bixbyite In2O3 (space group Ia-3), Ru on In's site, S6-symmetric In site, charge +2, 3 unpaired electrons, no free-carrier scattering, 1e20 defects/cm³ by HSE06 (partly with r2SCAN force constants) + T-matrix and Boltzmann transport (remark: the same calculation in r2SCAN missed its lab check on dopants that give free carriers; the defect's scattering is probably a little low; leaves out scattering by the defect's spin or reorientation; the change in the bonds probably reaches beyond the atoms calculated) → mode-averaged phonon-defect scattering rate at 0.5 THz with only the interatomic force constants (IFCs) perturbed 0.017 ns⁻¹, mode-averaged phonon-defect scattering rate at 1 THz with only the interatomic force constants (IFCs) perturbed 0.25 ns⁻¹, mode-averaged phonon-defect scattering rate at 1.5 THz with only the interatomic force constants (IFCs) perturbed 1.4 ns⁻¹, mode-averaged phonon-defect scattering rate at 2 THz with only the interatomic force constants (IFCs) perturbed 5.4 ns⁻¹, mode-averaged phonon-defect scattering rate at 3 THz with only the interatomic force constants (IFCs) perturbed 48 ns⁻¹, mode-averaged phonon-defect scattering rate at 4 THz with only the interatomic force constants (IFCs) perturbed 78 ns⁻¹
hydroxylated MgO(111) with 13.1 bridging OH groups nm⁻², reaction O-H* + TiCl4 → O-TiCl3* + HCl (first ligand exchange), 0.91 nm² cell by HSE06-D3(BJ)//r2SCAN+rVV10 (remark: r2SCAN+rVV10 missed its lab check on barriers; a lower path may exist; the path was followed in a higher electronic state; the saddle may be that of another motion) → activation energy from an intermediate 0.25 eV, relative energy of the transition state (zero = separated reactants) -0.58 eV, Ea,rev (from adsorbed products) 1.97 eV, energetic span δE, max(Ej − Ei) with state j after state i, desorption included 0.50 eV
CoSi (space group P213), I trapped at a vacancy of Si, I next to 7 Co and 6 Si, including the vacancy's formation, I taken from I2 gas, removed Si referred to the pure element by r2SCAN (remark: not checked against measurements) → solution energy without ZPE correction 6.40 eV, E_sol (with ZPE) 6.44 eV
a-GaZnO (Ga:Zn = 1:2), Zn atom (bonded to 4 O at 2.00 to 2.05 Å), defect-free, quenched sample 7 by LAK on r2SCAN geometries (remark: such values missed their lab check; a learned potential made the glass) → zinc-67 quadrupolar coupling C_Q -18.8 MHz
the aqueous conversion of [V(C2O4)(H2O)4]⁺ (octahedral, triplet, ligand bound by 2 carboxyl O) to [V(C2O4)(H2O)5]⁺ (capped trigonal prismatic, triplet, ligand bound by 2 carboxyl O), balanced by liquid water; ligand, in any protonation state: oxalate by PBE0-D3(BJ)/SMD//B3LYP-D4 with no outer waters (remark: not checked against measurements) → standard ΔG at 25 °C 21.8 kJ mol⁻¹
unpassivated germanium (100) in the p(2×2) tilted-dimer structure, C atom (bonded to O and Co; one of 2 alike) of intact adsorbed CoCp(CO)2, coverage 0.78 per nm² by r2SCAN on r2SCAN+rVV10 geometries (remark: less sure, as electrons probably drifted into a level that the hole pulls down) → q_Bader(C) with the core hole (hole charge included) 0.35 e, change in adsorbate Bader electron population from the ground state to the core-hole state (overestimates electron transfer) 0.57
a Ge dangling bond (backed by two Si and one Ge) with added Cl near the interface of SiO2 on relaxed Si0.25Ge0.75(001), 1.4 Å into the Si0.25Ge0.75 from interface 1 by HSE06 (remark: one site in one model; shallow levels aren't counted; a lower structure may be missing) → thermodynamically stable charge state for all Fermi levels in the Si₀.₂₅Ge₀.₇₅ gap 0.00 e
WC (space group P-6m2), dissolved Au, rich limits set by the pure elements or spontaneous vacancies, ignoring other compounds by RPBE on r2SCAN geometries (remark: the same calculation in r2SCAN missed its lab check) → Q (V_W mechanism, equilibrium, W-rich, from the most stable site) 9.02 eV, activation energy for W-vacancy-mediated diffusion at equilibrium under C-rich conditions, referenced to the most stable site 8.61 eV
amorphous InGaZnO₄ with a low mass density of 4.75 g cm⁻³, In atom (with a share of the trapped electrons; neighbours O at 2.16, 2.23, 2.25, 2.41 and 2.43 Å; nearest metal Zn at 2.91 Å; 1.75 Å from the defect) at an O vacancy holding one H (charge -1; as H on metal; the missing O was bonded to 3 In; nearest metals In at 1.7 Å, In at 1.7 Å, In at 2.2 Å, Zn at 3.1 Å and Zn at 3.3 Å) by HSE06 on r2SCAN geometries (remark: such values missed their lab check, which had only other elements; a learned potential made the glass; it may ionize in a larger cell; metals trap two of the electrons, and in HSE06 such forms are almost never as stable as charge +1) → QCC C_Q for In-115 196 MHz, asymmetry parameter of the nuclear quadrupole interaction 0.51
a-InZnO (In:Zn = 5:1), In atom (neighbours O at 2.10, 2.12, 2.16, 2.18 and 2.22 Å; nearest metal In at 3.07 Å; 2.37 Å from the defect) at an O vacancy with one H 3.6 Å away (charge 0; as H on metal; the missing O was bonded to 4 In; the metals nearest to the vacant site are In at 2.0 Å, In at 2.2 Å, In at 2.4 Å, In at 2.5 Å and In at 3.5 Å) by LAK on r2SCAN geometries (remark: not checked against measurements; a learned potential made the glass; it may ionize in a larger cell; the isotropic part lacks core polarization; this form is never the stable one in HSE06) → A_iso(¹¹⁵In) 103 MHz, principal value of A(¹¹⁵In) with the smallest magnitude 100 MHz, A_mid(¹¹⁵In) (hyperfine principal value of intermediate magnitude) 100 MHz, ¹¹⁵In hyperfine coupling tensor principal component (largest in magnitude) 108 MHz
o-HfO₂ (space group #29), Al_Hf–Va_O center, charge +2, spin 1/2, on the O site with 4 Hf at a mean 2.18 Å, about C1 symmetry, nucleus: Al with 6 O at 1.92 to 1.96 Å, part of the defect, 1.93 Å from the atom with the most spin by PBEsol on HSE06 geometries (remark: the electron may be partly the host's own; the isotropic part lacks core polarization) → isotropic component of the aluminum-27 hyperfine interaction -21.9 MHz, ²⁷Al anisotropic hyperfine constant b (A∥ = a + 2b) 0.72 MHz
heavily Mn-doped Si₃Ge (P-4m2) with 2.08% substitution on the Si sublattice (7.5×10²⁰ cm⁻³), ordered alloy, periodic array of neutral dopants, site beside 2 Si and 2 Ge, at the undoped r2SCAN lattice, site symmetry mm2 by r2SCAN (remark: not checked against measurements; another form is close in energy, and other methods may prefer it) → mean nearest-neighbour distance of manganese 2.435 Å, length of the shortest bond to manganese 2.413 Å, largest distance from Mn to a nearest neighbor 2.457 Å, displacement Δr of Mn relative to the host lattice site 0.07 Å, magnetic moment per impurity atom 3 μB, mean radius R1 of the replaced atom's first coordination shell in the dopant-free host 2.379 Å
initially adsorbate-free Al(110) slab with O added at an areal density of 2.2 nm⁻², recoil ejection of Al from the surface, kick along the outward normal to the Al atom, which has 6 Al-Al and 2 Al-O bonds to the surface and lies 1.29 Å below the highest atom, 0.90 nm² cell at 0 K, one trajectory after a recoil of 8.335 eV by r2SCAN molecular dynamics → outward normal displacement of Al at t = 7.16 fs 0.54 Å, outward normal displacement of Al at t = 15.94 fs 1.06 Å, outward normal displacement of Al at t = 24.91 fs 1.51 Å, outward normal displacement of Al at t = 36.33 fs 2.05 Å, outward normal displacement of Al at t = 48.25 fs 2.58 Å, outward normal displacement of Al at t = 58.51 fs 3.03 Å
hydroxylated anatase TiO₂(001) slab with 4.7 terminally bound OH per nm² of surface, C atom (bonded to 3 H and N; one of 2 alike) of intact adsorbed 1,3-dimethylimidazol-2-ylidene, coverage 0.78 per nm² by r2SCAN+rVV10 (remark: the real surface's full reconstruction is left out; at best metastable, as a reacted form is lower) → distance from C to its nearest bonded H neighbour 1.08 Å, longest C–H bond length 1.09 Å, bond length d(C-N) 1.46 Å, Δz above the uppermost heavy atom of the adsorbate-free surface 1.3 Å
zinc-blende ZnSe (space group F-43m), interstitial Se, in its lowest form at each charge by DD-r2SCAN (remark: not checked against measurements) → relaxation volume in charge state +1 with the Fermi level at the valence band maximum 32.9 Å3, relaxation volume at charge +1, Fermi level at the bottom of the conduction band 44.1 Å3, lowest (most negative or least positive) strain derivative of the formation energy among defect orientations, (001) biaxial tension, charge state +1, Fermi level at the valence band maximum -167 meV/%, max. slope of formation energy vs. (001) biaxial tensile strain across orientational variants of the defect, q = +1, EF = VBM -72 meV/%, rate of change of the formation energy with uniaxial-stress tensile strain along [110], q = +1, Fermi energy at the valence band edge, lowest value over orientations -92 meV/%, upper limit over orientations of the formation energy vs. tensile strain slope, uniaxial stress along [110], charge +1, Fermi energy at the valence band edge -28 meV/%
[Hf(C₃H₂O₄)₂(OH)₂]²⁻ dianion in the aqueous phase, octahedral, singlet, ligand bound by 4 carboxyl O; ligand, in any protonation state: malonate by B3LYP-D4/C-PCM with no outer waters → d(O–H) of the most positively charged hydrogen 0.966 Å, zero-point energy 345.8 kJ mol⁻¹, co-ordination number of the hafnium centre 6
amorphous Ga-Zn oxide (Ga:Zn = 1:5), mean spectrum of 56 random O atoms, defect-free, 1 eV broadening, energy scale calibrated to ZnO's measured peak by r2SCAN with half a core hole (remark: not checked against measurements; a learned potential made the glass) → absorption cross-section at the only O K-edge peak 1.12 Mb
hexagonal MoP (space group #187), vacancy-assisted Os migration, on Mo's site, paired with a vacancy of Mo by r2SCAN (remark: a structure wasn't relaxed in its final electronic state) → Bader charge of Os in the lowest-energy configuration -0.03 e, m_Os, lowest-energy state 0 μB, relaxation volume Ω_rel of the lowest-energy state -4.6 Å3, shortest Os-P distance in the lowest-energy state 2.45 Å, shortest Os-Mo distance in the lowest-energy state 3.14 Å
HfZrO4 (space group Pc), N on O's site next to Y on Zr's site, polar orthorhombic phase, Hf and Zr in alternate (001) planes, charge +3, spin 1/2, on the O site with 1 Hf and 2 Zr at a mean 2.11 Å, about C1 symmetry, nucleus: O with 1 N at 1.33 Å, 2 Hf at 2.24 to 2.25 Å and 1 Zr at 2.69 Å, 1.33 Å from the atom with the most spin by HSE06 → ¹⁷O isotropic hyperfine coupling constant -23.3 MHz, ¹⁷O dipolar hyperfine coupling T (A∥ = a_iso + 2T) -39.4 MHz, ¹⁷O NQCC -11.6 MHz, nuclear quadrupole coupling asymmetry η 0.55, net unpaired spin inside the atomic Voronoi polyhedron 0.212 electrons, s contribution to the site's PAW-sphere spin magnetisation 0.004 electrons
Ru (space group P63/mmc), Mn-O pair (Mn on Ru's site and interstitial O), 96-site supercell, 2.81 Å apart, sharing 3 host neighbours, O beside 4 Ru by r2SCAN → relaxation volume change ΔV_rel on pairing 0.2 Å3, maximum host-atom displacement 0.37 Å, Mn Bader charge 0.69 e, minimum Mn-Ru distance 2.62 Å, distance of the manganese atom from its nominal lattice position 0.05 Å, O Bader charge -0.96 e
N on Si's site near the interface of SiO2 on Si(001), 1.5 Å into the Si from interface 2, at a site bonded to 2 O + 2 Si by r2SCAN (remark: one site in one model; one charge is only metastable; includes a wider rearrangement of the stack; its rebonding leaves an atom further out short of a bond; the same calculation in HSE06 missed its lab check) → ε(+1/0) − E_VBM, Si -0.25 eV
amorphous In-Zn oxide (In:Zn = 1:1), O atom (bonded to 3 In and 1 Zn; 3.59 Å from the defect) at interstitial H (charge +1; as a hydroxyl; nearest metals Zn at 2.5 Å, Zn at 2.6 Å, Zn at 2.6 Å, In at 2.6 Å and In at 2.8 Å) by r2SCAN (remark: not checked against measurements; a learned potential made the glass; without the cell's charged background, about 0.2 eV higher per unit of positive charge; with the core hole its sign may differ) → O 1s binding energy shift in the initial-state approximation, relative to the O mean in the pristine film 0.45 eV, initial-state ΔBE(O 1s) vs. the same atom without the defect 0.02 eV
(101̄0)-oriented β-Si₃N₄ with HBr adsorbed on its bare surface to an areal density of 6.8 nm⁻², 1.32 nm² cell by r2SCAN+rVV10 (remark: a rebuilt layer, which a real surface needn't reach) → ⟨q_Bader⟩ before modification, lifted surface Si bonded to 3 added Br 3.11 e, post-modification mean Bader charge, lifted surface Si bonded to 3 added Br 2.84 e
clean (100)-oriented TiN surface, Ta atom (in C12H29N3Ta; bonded to 3 N, and to N of the surface) of the adsorbed product of the step Ta(NtBu)(NEt2)3 → Ta(NtBu)(NEt2)2* + NEt2*, coverage 0.86 per nm² by r2SCAN ΔSCF on r2SCAN+rVV10 geometries (remark: not checked against measurements; the product may have lower forms; less sure for a transition metal in a compound) → core-level Ta 4f7/2 binding-energy shift (relative to Ta bonded to 4 N in gaseous Ta(NtBu)(NEt2)3, after adding the adsorbate-free surface's work function) -2.08 eV, initial-state part of the Ta 4f7/2 shift (relative to Ta bonded to 4 N in gaseous Ta(NtBu)(NEt2)3, after adding the adsorbate-free surface's work function) 0.56 eV, final-state (screening) part of the Ta 4f7/2 shift (relative to Ta bonded to 4 N in gaseous Ta(NtBu)(NEt2)3, after adding the adsorbate-free surface's work function) -2.64 eV
rutile GeO2 (space group P42/mnm), Ru on Ge's site, charge +1, spin 3/2, about D2h symmetry, nucleus: Ru with 6 O at 1.91 to 1.94 Å, part of the defect and with the most spin by HSE06 (remark: not checked against measurements) → ¹⁰¹Ru quadrupole coupling constant CQ 59.7 MHz, nuclear quadrupole coupling asymmetry η 0.54
protolytic equilibrium [Ba(C₂H₆O₇P₂)(H₂O)₇] ⇌ H⁺ + [Ba(C₂H₅O₇P₂)(H₂O)₆]⁻ + H₂O in aqueous medium, ligand, in any protonation state: 1-hydroxyethane-1,1-diphosphonate by ωB97M-V/SMD//B3LYP-D4 with no outer waters and a literature proton hydration energy (remark: this method missed its lab check; the method's mean absolute error on like measurements is 4.1 log units) → pKa value at 25 °C 7.2, standard free energy of reaction (ΔG°_r, 25 °C) 41.3 kJ mol⁻¹
In-Ga-Zn oxide (amorphous, 3:1:1 metal atomic ratio), O atom (bonded to 3 In and 1 Ga; 3.01 Å from the defect) at an O vacancy (charge +2; the missing O was bonded to 3 In and 1 Zn; nearest metals In at 2.2 Å, In at 2.4 Å, Zn at 2.7 Å, In at 2.7 Å and Zn at 2.9 Å) by LAK on r2SCAN geometries (remark: such values missed their lab check; a learned potential made the glass) → ¹⁷O QCC (C_Q) 1.24 MHz
zinc-blende Si₀.₅Ge₀.₅, Fe_Si center, an ordered alloy, charge -2, spin 2, about Td symmetry, nucleus: Si with 4 Ge at 2.39 to 2.41 Å, 7.87 Å from the atom with the most spin, mean of 12 alike by HSE06 → net unpaired spin inside the atomic Voronoi polyhedron 0.001 electrons, Np↑ − Np↓ in the atom's PAW sphere 0.002 electrons
cubic RhSi (space group #198), B20 structure, in shear on (001) along [110], other stresses relaxed by r2SCAN → min. optical phonon freq. (Γ point, 20.1% shear strain, imaginary if < 0) 2.24 THz
CaF2 (space group Fm-3m), La on Ca's site next to a vacancy of F, charge 0 by r2SCAN (remark: such values missed their lab check, which had only other elements) → F 1s core-electron binding energy shift ΔCEBE referenced to defect-free bulk (initial-state model, mean of 3 atoms at a distance of 2.4 Å from the defect centre) 0.42 eV, Ca 2p core-electron binding energy shift ΔCEBE referenced to defect-free bulk (initial-state model, mean of 3 atoms at a distance of 2.9 Å from the defect centre) -0.31 eV, F 1s core-electron binding energy shift ΔCEBE referenced to defect-free bulk (initial-state model, mean of 3 atoms at a distance of 3.0 Å from the defect centre) 0.48 eV, F 1s core-electron binding energy shift ΔCEBE referenced to defect-free bulk (initial-state model, mean of 3 atoms at a distance of 3.6 Å from the defect centre) -0.14 eV, initial-state F 1s BE shift vs. pristine bulk (one atom, 3.7 Å from defect center) 0.33 eV, F 1s core-electron binding energy shift ΔCEBE referenced to defect-free bulk (initial-state model, mean of 2 atoms at a distance of 4.0 Å from the defect centre) -0.04 eV
perovskite BaZrO₃ with 2 substitutional Sc_Zr and 1 V_O in 8 formula units, lowest arrangement found, stress-free, space group Amm2, pseudocubic axes a ≤ b ≤ c by PBEsol (remark: not checked against measurements; functionals disagree on whether it's polar; its symmetry isn't settled; includes local shifts around the defects) → mean polar off-centring of zirconium along the a axis 0.006 Å, average Zr polar off-centering along b 0.006 Å, polar displacement parallel to c averaged over zirconium sites 0.000 Å, polarization P from ionic displacements and formal charges 0.9 μC/cm2
a-InGaO (In:Ga = 2:1), O atom (bonded to 2 In and 1 Ga at 1.83 to 2.20 Å), defect-free, quenched sample 7 by LAK on r2SCAN geometries (remark: such values missed their lab check; a learned potential made the glass) → ¹⁷O QCC (C_Q) 4.41 MHz